Relaxed structures from a DFT study of As on In's site at the In core of the 30° Shockley partial in InP (F-43m)

They can include metastable forms and reference structures, such as a clean host or a free molecule. Learned potentials proposed many of the starting structures, and made any amorphous part.

The defect in the perfect supercell (AsIn287P288, charge +2), relaxed in r2SCAN:
576
Lattice="21.7031 -20.4618 0 21.7031 20.4618 0 0 0 16.707" pbc="T T T"
P 21.704 -17.906 0.001
In 24.116 -17.051 0
P 16.882 -14.501 0.001
P 24.121 -14.492 0
In 19.293 -13.646 0.001
In 26.533 -13.638 -0.001
P 12.059 -11.086 0.002
P 19.294 -11.087 0.001
In 14.47 -10.233 0.002
In 21.706 -10.233 0.001
In 28.955 -10.227 -0.001
P 14.469 -7.674 0.001
P 21.705 -7.674 0
In 9.645 -6.822 0.002
In 16.881 -6.822 0.001
In 24.116 -6.822 0
In 31.411 -6.798 0.033
P 9.645 -4.263 0.001
P 16.88 -4.263 0.001
P 24.114 -4.263 -0.001
P 38.593 -4.308 0.022
In 33.759 -3.476 0.034
In 4.822 -3.409 0.001
In 12.056 -3.411 0.001
In 19.291 -3.41 0
In 26.524 -3.408 -0.001
P 12.056 -0.852 0
P 19.291 -0.851 0.001
P 26.524 -0.851 -0.001
P 40.991 -0.862 0.001
P 4.823 -0.85 0.001
In 7.234 0.003 0
In 14.468 0 0.001
In 21.702 0 0.001
In 28.934 0.001 -0.001
In 36.173 -0.019 0
P 7.237 2.562 0
P 14.469 2.558 0.002
P 21.702 2.559 0.003
P 28.937 2.559 0.001
In 9.648 3.417 -0.001
In 16.88 3.411 0.004
In 24.113 3.411 0.002
In 31.35 3.409 0.002
In 38.583 3.401 0.001
P 9.655 5.977 0
P 16.882 5.968 0.008
P 24.114 5.97 0.005
P 31.35 5.967 0.003
In 12.068 6.83 0.006
In 19.291 6.825 0.007
In 26.525 6.822 0.003
In 33.762 6.817 0.002
P 12.103 9.385 0.021
P 19.289 9.381 0.011
P 26.526 9.38 0.004
In 21.699 10.23 0.007
In 28.938 10.231 0.003
In 14.49 10.359 0.039
P 21.704 12.789 0.009
P 28.936 12.789 0.002
In 16.765 13.577 0.04
In 24.113 13.642 0.005
P 24.115 16.201 0.002
In 19.286 17.039 0.007
In 21.699 20.458 0
In 35.06 -6.888 1.993
In 20.499 -17.053 2.089
P 20.502 -14.494 2.089
P 27.735 -14.492 2.088
In 15.677 -13.646 2.089
In 22.913 -13.641 2.088
P 15.677 -11.087 2.089
P 22.917 -11.082 2.087
P 30.15 -11.083 2.089
In 10.852 -10.233 2.091
In 18.088 -10.234 2.089
In 25.33 -10.23 2.085
P 10.85 -7.674 2.09
P 18.087 -7.675 2.089
P 25.341 -7.672 2.078
P 32.604 -7.673 2.1
In 13.262 -6.822 2.09
In 20.498 -6.822 2.088
In 27.759 -6.824 2.068
P 6.028 -4.262 2.089
P 13.262 -4.263 2.089
P 20.496 -4.262 2.089
P 27.733 -4.265 2.083
P 34.982 -4.309 2.101
In 8.439 -3.41 2.089
In 15.673 -3.412 2.089
In 22.908 -3.41 2.087
In 30.14 -3.408 2.093
In 37.376 -3.418 2.085
P 1.204 -0.852 2.088
P 8.439 -0.851 2.088
P 15.673 -0.853 2.089
P 22.907 -0.851 2.089
P 30.146 -0.852 2.083
P 37.38 -0.858 2.09
In 3.616 0 2.089
In 10.85 0.001 2.088
In 18.085 0 2.09
In 25.318 0.001 2.088
In 32.566 -0.025 2.07
In 39.79 -0.004 2.09
P 32.561 2.538 2.08
P 3.618 2.559 2.088
P 10.851 2.56 2.088
P 18.085 2.558 2.092
P 25.319 2.56 2.091
P 39.791 2.555 2.089
In 6.029 3.411 2.089
In 13.263 3.41 2.09
In 20.496 3.411 2.092
In 27.73 3.412 2.089
In 34.968 3.401 2.086
P 13.266 5.967 2.093
P 20.497 5.969 2.095
P 27.731 5.97 2.091
P 34.969 5.961 2.088
In 8.444 6.821 2.089
In 15.674 6.829 2.092
In 22.908 6.822 2.094
In 30.144 6.82 2.09
P 15.678 9.382 2.098
P 22.908 9.38 2.095
P 30.143 9.378 2.091
In 10.857 10.233 2.084
In 18.085 10.231 2.106
In 25.319 10.232 2.093
P 18.085 12.785 2.099
P 25.32 12.79 2.093
In 20.488 13.639 2.092
In 27.731 13.642 2.091
P 20.5 16.197 2.094
In 22.908 17.051 2.091
P 21.705 -17.904 4.178
In 24.116 -17.052 4.177
P 16.884 -14.495 4.178
P 24.117 -14.493 4.177
In 19.295 -13.643 4.177
In 26.529 -13.642 4.176
P 12.059 -11.086 4.178
P 19.297 -11.084 4.176
P 26.53 -11.083 4.176
In 14.471 -10.234 4.178
In 21.708 -10.232 4.175
In 28.942 -10.232 4.175
P 14.469 -7.675 4.178
P 21.712 -7.673 4.173
P 28.949 -7.673 4.166
In 9.644 -6.822 4.179
In 16.881 -6.823 4.177
In 24.126 -6.822 4.167
In 31.362 -6.824 4.164
P 9.644 -4.263 4.178
P 16.879 -4.263 4.177
P 24.116 -4.264 4.174
P 31.352 -4.265 4.173
P 38.585 -4.269 4.176
In 4.822 -3.41 4.178
In 12.056 -3.411 4.178
In 19.29 -3.409 4.178
In 26.526 -3.412 4.172
In 33.767 -3.423 4.165
P 4.822 -0.852 4.177
P 12.056 -0.852 4.177
P 19.289 -0.85 4.18
P 26.528 -0.853 4.173
P 33.765 -0.862 4.167
P 40.996 -0.854 4.178
In 0 -0.001 4.178
In 7.233 0 4.177
In 14.467 -0.001 4.178
In 21.701 0.001 4.178
In 28.939 0 4.172
In 36.174 -0.005 4.176
P 7.234 2.558 4.177
P 14.468 2.557 4.179
P 21.701 2.56 4.181
P 28.939 2.558 4.175
P 36.175 2.554 4.177
In 9.646 3.41 4.177
In 16.879 3.411 4.18
In 24.113 3.412 4.179
In 31.354 3.401 4.168
In 38.586 3.408 4.177
P 9.648 5.968 4.177
P 16.88 5.969 4.182
P 24.113 5.971 4.183
P 31.352 5.961 4.175
In 12.059 6.822 4.179
In 19.291 6.819 4.185
In 26.525 6.822 4.18
In 33.763 6.816 4.176
P 12.064 9.379 4.175
P 19.296 9.376 4.191
P 26.524 9.381 4.182
In 14.48 10.228 4.187
In 21.704 10.232 4.185
In 28.936 10.231 4.18
P 14.478 12.783 4.167
P 21.702 12.79 4.182
P 28.934 12.79 4.181
In 16.886 13.629 4.187
In 24.112 13.641 4.181
P 24.115 16.2 4.179
In 19.29 17.048 4.179
In 34.965 -6.821 6.232
In 20.499 -17.053 6.266
P 20.5 -14.494 6.266
P 27.733 -14.494 6.265
In 15.678 -13.643 6.266
In 22.911 -13.643 6.265
P 15.678 -11.084 6.266
P 22.911 -11.084 6.265
P 30.146 -11.084 6.264
In 10.854 -10.233 6.267
In 18.09 -10.233 6.266
In 25.322 -10.232 6.263
P 10.852 -7.674 6.267
P 18.089 -7.674 6.264
P 25.323 -7.674 6.259
P 32.556 -7.675 6.258
In 13.264 -6.822 6.267
In 20.501 -6.822 6.261
In 27.734 -6.821 6.25
P 6.027 -4.263 6.267
P 13.262 -4.263 6.266
P 20.497 -4.263 6.264
P 27.733 -4.263 6.26
P 34.968 -4.264 6.259
In 8.438 -3.412 6.267
In 15.674 -3.411 6.266
In 22.908 -3.411 6.262
In 30.144 -3.411 6.258
In 37.38 -3.415 6.259
P 1.206 -0.852 6.266
P 8.438 -0.853 6.266
P 15.673 -0.852 6.267
P 22.909 -0.852 6.264
P 30.144 -0.853 6.26
P 37.379 -0.855 6.265
In 3.617 -0.001 6.266
In 10.85 -0.002 6.266
In 18.083 0.004 6.269
In 25.32 0 6.261
In 32.555 -0.002 6.251
In 39.79 -0.001 6.265
P 3.618 2.558 6.266
P 10.851 2.557 6.266
P 18.082 2.564 6.273
P 25.321 2.559 6.266
P 32.557 2.556 6.261
P 39.791 2.557 6.266
In 6.029 3.409 6.265
In 13.262 3.409 6.267
In 20.495 3.412 6.271
In 27.732 3.412 6.263
In 34.968 3.409 6.264
P 13.264 5.967 6.267
P 20.495 5.97 6.276
P 27.733 5.969 6.267
P 34.969 5.967 6.266
In 8.441 6.82 6.264
In 15.676 6.816 6.272
In 22.907 6.822 6.272
In 30.146 6.818 6.263
P 15.678 9.372 6.281
P 22.906 9.381 6.276
P 30.145 9.377 6.266
In 10.856 10.228 6.258
In 18.087 10.229 6.276
In 25.318 10.232 6.272
P 18.093 12.787 6.282
P 25.312 12.79 6.274
In 20.501 13.64 6.273
In 27.726 13.64 6.27
P 20.498 16.199 6.268
In 22.908 17.052 6.267
In 28.936 -10.232 8.349
P 28.934 -7.674 8.342
In 24.112 -6.822 8.345
In 31.343 -6.822 8.338
P 31.348 -4.262 8.348
In 26.523 -3.409 8.345
In 33.759 -3.406 8.338
P 33.76 -0.848 8.344
In 28.935 0.003 8.346
In 31.349 3.414 8.347
P 14.48 12.78 8.314
P 21.704 -17.904 8.354
In 24.115 -17.053 8.354
P 16.883 -14.494 8.355
P 24.116 -14.494 8.354
In 19.295 -13.643 8.355
In 26.527 -13.643 8.353
P 12.06 -11.085 8.355
P 19.295 -11.084 8.355
P 26.526 -11.085 8.352
In 14.472 -10.233 8.355
In 21.707 -10.233 8.354
P 14.471 -7.674 8.354
P 21.702 -7.674 8.351
In 9.645 -6.822 8.355
In 16.883 -6.823 8.354
P 9.645 -4.263 8.355
P 16.88 -4.263 8.354
P 24.113 -4.263 8.35
P 38.585 -4.262 8.352
In 4.821 -3.412 8.356
In 12.056 -3.411 8.355
In 19.291 -3.411 8.353
P 4.821 -0.853 8.355
P 12.056 -0.852 8.355
P 19.291 -0.851 8.355
P 26.525 -0.851 8.35
P 40.996 -0.852 8.353
In 0.001 -0.001 8.354
In 7.232 -0.002 8.355
In 14.468 0 8.355
In 21.703 -0.001 8.354
In 36.172 0.001 8.35
P 7.233 2.557 8.354
P 14.468 2.559 8.356
P 21.703 2.558 8.357
P 28.938 2.56 8.352
P 36.174 2.558 8.353
In 9.645 3.408 8.354
In 16.877 3.419 8.363
In 24.115 3.41 8.355
In 38.586 3.409 8.354
P 9.646 5.967 8.352
P 16.874 5.981 8.373
P 24.115 5.969 8.358
P 31.351 5.971 8.353
In 12.056 6.817 8.354
In 19.288 6.824 8.364
In 26.527 6.821 8.356
In 33.764 6.818 8.355
P 12.057 9.376 8.351
P 19.285 9.384 8.373
P 26.527 9.379 8.358
In 14.468 10.224 8.362
In 21.698 10.232 8.365
In 28.939 10.229 8.356
P 21.688 12.791 8.374
P 28.936 12.788 8.356
In 16.885 13.643 8.363
In 24.104 13.64 8.364
P 24.112 16.199 8.356
In 19.293 17.052 8.355
In 20.5 -17.053 10.443
P 20.5 -14.494 10.443
P 27.732 -14.495 10.442
In 15.678 -13.644 10.444
In 22.912 -13.643 10.443
P 15.678 -11.085 10.444
P 22.913 -11.085 10.443
P 30.141 -11.086 10.438
In 10.854 -10.233 10.444
In 18.089 -10.233 10.444
In 25.324 -10.234 10.442
In 32.547 -10.226 10.427
P 10.852 -7.674 10.443
P 18.088 -7.674 10.443
P 25.311 -7.675 10.436
P 32.547 -7.672 10.427
In 13.264 -6.822 10.443
In 20.5 -6.822 10.442
In 27.716 -6.817 10.42
In 34.97 -6.824 10.374
P 6.027 -4.263 10.444
P 13.263 -4.263 10.443
P 20.497 -4.263 10.442
P 27.726 -4.261 10.435
P 34.962 -4.256 10.428
In 8.439 -3.41 10.444
In 15.674 -3.411 10.443
In 22.908 -3.411 10.44
In 30.134 -3.404 10.43
In 37.369 -3.406 10.427
P 1.203 -0.854 10.444
P 8.439 -0.851 10.443
P 15.674 -0.852 10.443
P 22.909 -0.853 10.442
P 30.139 -0.847 10.436
P 37.379 -0.85 10.44
In 3.615 -0.002 10.444
In 10.851 0.001 10.443
In 18.085 0.002 10.444
In 25.32 0 10.44
In 32.546 0.013 10.422
In 39.792 0 10.441
P 3.616 2.557 10.443
P 10.852 2.561 10.444
P 18.085 2.561 10.447
P 25.321 2.558 10.443
P 32.554 2.567 10.438
P 39.791 2.558 10.443
In 6.028 3.408 10.442
In 13.264 3.411 10.444
In 20.497 3.411 10.445
In 27.732 3.411 10.441
In 34.97 3.407 10.444
P 13.264 5.971 10.444
P 20.497 5.969 10.449
P 27.733 5.969 10.444
P 34.97 5.966 10.444
In 8.44 6.817 10.44
In 22.909 6.821 10.447
In 30.145 6.819 10.444
P 22.909 9.379 10.45
P 30.145 9.378 10.444
In 25.32 10.231 10.447
P 25.317 12.789 10.448
In 27.729 13.641 10.445
P 20.494 16.197 10.444
In 22.907 17.049 10.444
In 15.668 6.846 10.462
P 15.655 9.417 10.483
In 18.078 10.236 10.462
P 18.042 12.795 10.484
In 20.47 13.638 10.463
P 21.703 -17.905 12.532
In 24.115 -17.053 12.532
P 16.884 -14.496 12.533
P 24.117 -14.495 12.532
In 19.295 -13.644 12.533
In 26.528 -13.644 12.532
P 12.06 -11.085 12.532
P 19.295 -11.085 12.532
P 26.53 -11.086 12.532
In 14.471 -10.233 12.532
In 21.706 -10.233 12.532
In 28.942 -10.239 12.53
P 14.47 -7.674 12.531
P 21.706 -7.674 12.531
P 28.898 -7.682 12.517
In 9.646 -6.821 12.532
In 16.882 -6.822 12.531
In 24.117 -6.821 12.531
In 31.29 -6.824 12.499
P 9.645 -4.263 12.531
P 16.88 -4.264 12.531
P 24.113 -4.263 12.529
P 31.339 -4.256 12.519
P 38.586 -4.254 12.518
In 4.821 -3.41 12.532
In 12.057 -3.411 12.531
In 19.291 -3.411 12.531
In 26.522 -3.41 12.526
In 33.744 -3.356 12.499
P 4.822 -0.852 12.531
P 12.057 -0.852 12.531
P 19.291 -0.852 12.531
P 26.526 -0.852 12.529
P 40.992 -0.853 12.532
P 33.755 -0.813 12.519
In -0.002 -0.001 12.533
In 7.233 0.001 12.532
In 14.468 0 12.531
In 21.703 0 12.531
In 28.936 0.003 12.527
In 36.18 -0.003 12.531
P 7.234 2.56 12.531
P 14.469 2.559 12.532
P 21.703 2.558 12.533
P 28.938 2.56 12.531
P 36.177 2.554 12.534
In 9.645 3.412 12.532
In 16.878 3.417 12.534
In 24.115 3.411 12.532
In 31.35 3.408 12.532
In 38.587 3.407 12.533
P 9.645 5.971 12.531
P 16.877 5.977 12.541
P 24.115 5.969 12.535
P 31.351 5.966 12.533
In 12.059 6.811 12.533
In 19.291 6.821 12.538
In 26.527 6.821 12.533
In 33.763 6.818 12.533
P 12.05 9.372 12.517
P 19.292 9.379 12.541
P 26.526 9.379 12.535
In 21.702 10.232 12.538
In 28.938 10.23 12.533
P 21.694 12.79 12.542
P 28.937 12.789 12.532
In 24.107 13.641 12.535
P 24.113 16.2 12.533
In 19.3 17.053 12.534
In 14.448 10.222 12.605
P 14.41 12.83 12.575
In 16.881 13.663 12.607
As 34.324 -6.367 13.505
In 20.491 -17.063 14.621
P 20.497 -14.502 14.62
P 27.748 -14.479 14.619
In 15.677 -13.645 14.621
In 22.909 -13.646 14.62
P 15.677 -11.086 14.621
P 22.912 -11.086 14.62
P 30.186 -11.044 14.618
In 10.853 -10.233 14.621
In 18.088 -10.234 14.62
In 25.324 -10.233 14.62
P 10.852 -7.674 14.62
P 18.087 -7.675 14.62
P 25.323 -7.674 14.621
P 32.624 -7.633 14.589
In 13.264 -6.822 14.62
In 20.499 -6.822 14.619
In 27.732 -6.818 14.622
P 6.028 -4.262 14.62
P 13.263 -4.263 14.619
P 20.497 -4.263 14.619
P 27.727 -4.262 14.616
P 34.951 -4.342 14.59
In 37.412 -3.477 14.637
In 8.439 -3.41 14.62
In 15.674 -3.411 14.619
In 22.908 -3.411 14.618
In 30.134 -3.405 14.602
P 1.207 -0.85 14.62
P 8.439 -0.851 14.619
P 15.674 -0.852 14.619
P 22.908 -0.852 14.619
P 37.356 -0.906 14.619
P 30.14 -0.849 14.617
In 3.619 0.004 14.62
In 10.851 0.001 14.62
In 18.085 0.002 14.62
In 25.319 0.001 14.617
In 32.552 -0.002 14.623
In 39.771 -0.026 14.622
P 39.782 2.537 14.62
P 3.624 2.564 14.62
P 10.852 2.56 14.619
P 18.085 2.561 14.621
P 25.32 2.559 14.62
P 32.556 2.555 14.622
In 6.036 3.421 14.62
In 13.263 3.412 14.621
In 20.497 3.411 14.622
In 27.731 3.411 14.62
In 34.968 3.405 14.621
P 13.265 5.97 14.623
P 20.497 5.969 14.625
P 27.732 5.969 14.622
P 34.968 5.964 14.621
In 8.458 6.846 14.621
In 15.674 6.831 14.633
In 22.908 6.822 14.623
In 30.144 6.819 14.621
P 22.909 9.38 14.626
P 30.144 9.378 14.621
In 10.926 10.22 14.635
In 18.082 10.234 14.626
In 25.319 10.232 14.623
P 25.317 12.79 14.622
In 20.488 13.639 14.634
In 27.73 13.641 14.62
P 20.497 16.198 14.624
In 22.908 17.052 14.622
P 15.672 9.386 14.671
P 18.079 12.79 14.672
P 14.362 12.865 16.506
P 26.542 -11.078 16.704
P 28.991 -7.667 16.683
P 31.336 -4.254 16.7
P 33.773 -0.905 16.685
P 36.172 2.541 16.705
